r2SCAN meta-GGA predicts that AlCaLiMg2N4Sr (space group P2_1/m) has an energy above competing phases of 17 meV/atom.